[HSE06 on r2SCAN geometries] amorphous In-Ga-Zn-O (In:Ga:Zn = 3:1:1), O atom (bonded to 3 In and 1 Zn; 3.09 Å from the defect) at an O vacancy with one H 3.9 Å away (charge -1; as H on metal; the missing O was bonded to 2 In and 1 Zn; the metals nearest to the vacant site are Ga at 1.1 Å, Zn at 1.8 Å, Zn at 2.0 Å, In at 3.3 Å and Zn at 3.4 Å) (remark: such values missed their lab check; a learned potential made the glass; it may ionize in a larger cell; metals trap two of the electrons, and in HSE06 such forms are almost never as stable as charge +1): quadrupole coupling C_Q of ¹⁷O = 3.39 MHz
[LAK on r2SCAN geometries] amorphous oxide of In and Ga in the atomic ratio 3:1, O atom (bonded to 3 In and 1 Ga at 1.96 to 2.44 Å), defect-free, quenched sample 7 (remark: such values missed their lab check; a learned potential made the glass): quadrupole coupling C_Q of ¹⁷O = -3.13 MHz
[r2SCAN with semicore states] amorphous oxide of In and Ga in the atomic ratio 1:2, O atom (bonded to 3 In and 1 Ga at 1.93 to 2.37 Å), defect-free, quenched sample 4 (remark: such values missed their lab check; a learned potential made the glass): quadrupole coupling C_Q of ¹⁷O = 2.55 MHz
[LAK on r2SCAN geometries] amorphous In-Ga-Zn-O (In:Ga:Zn = 1:4:1), O atom (bonded to 3 Ga; 2.28 Å from the defect) at an O vacancy holding two H (charge +2; as one H on metal and a hydroxyl; the missing O was bonded to 1 In, 1 Ga and 1 Zn; nearest metals Ga at 2.1 Å, Zn at 2.2 Å, In at 2.7 Å, Ga at 2.8 Å and Zn at 3.1 Å) (remark: such values missed their lab check; a learned potential made the glass): quadrupole coupling C_Q of ¹⁷O = 5.51 MHz
[LAK on r2SCAN geometries] amorphous In-Zn oxide (In:Zn = 2:1), O atom (bonded to 3 In and 1 Zn; 2.99 Å from the defect) at an O vacancy (charge 0; the missing O was bonded to 3 In and 1 Zn; nearest metals In at 2.0 Å, In at 2.1 Å, In at 2.5 Å, Zn at 2.8 Å and In at 3.0 Å) (remark: such values missed their lab check; a learned potential made the glass; it may ionize in a larger cell): quadrupole coupling C_Q of ¹⁷O = 1.13 MHz
[HSE06 on r2SCAN geometries] am-Ga2O3, O atom (bonded to 3 Ga; 2.66 Å from the defect) at an O vacancy (charge 0; the missing O was bonded to 4 Ga; nearest metals Ga at 1.2 Å, Ga at 1.7 Å, Ga at 2.2 Å, Ga at 2.5 Å and Ga at 3.5 Å) (remark: such values missed their lab check; a learned potential made the glass): quadrupole coupling C_Q of ¹⁷O = 6.25 MHz
[LAK on r2SCAN geometries] amorphous In-Ga-Zn oxide (In:Ga:Zn = 2:1:1), O atom (bonded to 3 In and 1 Zn; 3.45 Å from the defect) at an O vacancy (charge 0; the missing O was bonded to 3 In and 1 Zn; nearest metals Zn at 1.5 Å, In at 2.1 Å, In at 2.1 Å, In at 2.6 Å and In at 3.5 Å) (remark: such values missed their lab check; a learned potential made the glass; it may ionize in a larger cell): quadrupole coupling C_Q of ¹⁷O = 2.21 MHz
[LAK on r2SCAN geometries] amorphous oxide of Ga and Zn in the atomic ratio 1:5, O atom (bonded to 4 Zn; 2.93 Å from the defect) at an O vacancy holding one H (charge +1; as H on metal; the missing O was bonded to 4 Zn; nearest metals Zn at 1.6 Å, Zn at 2.0 Å, Zn at 2.1 Å, Zn at 2.9 Å and Zn at 3.5 Å) (remark: such values missed their lab check; a learned potential made the glass): quadrupole coupling C_Q of ¹⁷O = 1.48 MHz
[LAK on r2SCAN geometries] amorphous In-Ga-Zn-O (In:Ga:Zn = 4:1:1), O atom (bonded to 2 In and 1 Zn; to 2 In, 1 Ga and 1 Zn without the defect; 3.16 Å from the defect) at interstitial H (charge +1; as a hydroxyl; nearest metals Ga at 2.7 Å, Ga at 2.7 Å, In at 2.8 Å, In at 2.8 Å and In at 3.0 Å) (remark: such values missed their lab check; a learned potential made the glass): quadrupole coupling C_Q of ¹⁷O = 4.05 MHz
[DFT-r2SCAN] amorphous In-Ga-Zn-O (In:Ga:Zn = 10:1:1), O atom (bonded to 3 In; 3.26 Å from the defect) at interstitial H (charge -1; as a hydroxyl; nearest metals Zn at 2.5 Å, In at 2.6 Å, In at 2.8 Å, In at 2.9 Å and In at 3.3 Å) (remark: such values missed their lab check; a learned potential made the glass; it may ionize in a larger cell; metals trap two of the electrons, and in HSE06 such forms are almost never as stable as charge +1): quadrupole coupling C_Q of ¹⁷O = 4.51 MHz, field-gradient asymmetry η = 0.72
[LAK on r2SCAN geometries] amorphous phase of InGaZnO4 (3 K/ps quench), O atom (bonded to 1 In, 1 Ga and 2 Zn; 3.59 Å from the defect) at an O vacancy holding one H (charge -1; as H on metal; the missing O was bonded to 2 Ga and 2 Zn; nearest metals Ga at 1.6 Å, Zn at 1.7 Å, Zn at 2.0 Å, Ga at 2.5 Å and Zn at 3.4 Å) (remark: such values missed their lab check; a learned potential made the glass; it may ionize in a larger cell; metals trap two of the electrons, and in HSE06 such forms are almost never as stable as charge +1; the sign means little, as η is near 1): quadrupole coupling C_Q of ¹⁷O = -1.65 MHz
[LAK on r2SCAN geometries] amorphous In-Ga-Zn-O (In:Ga:Zn = 5:1:6), O atom (bonded to 3 In and 1 Ga at 1.87 to 2.43 Å), defect-free, quenched sample 7 (remark: such values missed their lab check; a learned potential made the glass): quadrupole coupling C_Q of ¹⁷O = -3.49 MHz
[HSE06 on r2SCAN geometries] amorphous In-Ga-Zn-O (In:Ga:Zn = 2:1:2), O atom (bonded to 2 In and 1 Ga; 2.77 Å from the defect) at interstitial H (charge -1; as H on metal; nearest metals Ga at 1.6 Å, Ga at 1.9 Å, Zn at 3.1 Å, In at 3.1 Å and Ga at 3.4 Å) (remark: such values missed their lab check; a learned potential made the glass; usually not the lowest form at this charge; includes a lasting rearrangement of the glass): quadrupole coupling C_Q of ¹⁷O = 6.59 MHz
[HSE06 on r2SCAN geometries] amorphous In-Ga-Zn-O (In:Ga:Zn = 1:1:2), O atom (bonded to 1 Ga and 2 Zn; 2.80 Å from the defect) at an O vacancy with one H 2.2 Å away (charge -1; as H on metal; the missing O was bonded to 2 Ga and 1 Zn; the metals nearest to the vacant site are Ga at 1.6 Å, Zn at 1.7 Å, Ga at 2.7 Å, Zn at 3.1 Å and Zn at 3.2 Å) (remark: such values missed their lab check; a learned potential made the glass; metals trap two of the electrons, and in HSE06 such forms are almost never as stable as charge +1; includes a lasting rearrangement of the glass): quadrupole coupling C_Q of ¹⁷O = 5.30 MHz
[r2SCAN with semicore states] amorphous In-Ga-Zn-O (In:Ga:Zn = 3:2:1), O atom (bonded to 3 In and 1 Zn at 2.07 to 2.29 Å), defect-free, quenched sample 6 (remark: such values missed their lab check; a learned potential made the glass): quadrupole coupling C_Q of ¹⁷O = 1.97 MHz
[DFT-r2SCAN] amorphous In-Ga oxide (In:Ga = 2:1), O atom (bonded to 4 In; 3.21 Å from the defect) at interstitial H (charge -1; as a hydroxyl; nearest metals In at 2.4 Å, In at 2.5 Å, In at 2.5 Å, In at 2.9 Å and Ga at 3.2 Å) (remark: such values missed their lab check; a learned potential made the glass; it may ionize in a larger cell; metals trap two of the electrons, and in HSE06 such forms are almost never as stable as charge +1; includes a lasting rearrangement of the glass; the sign means little, as η is near 1): quadrupole coupling C_Q of ¹⁷O = -2.22 MHz, field-gradient asymmetry η = 0.90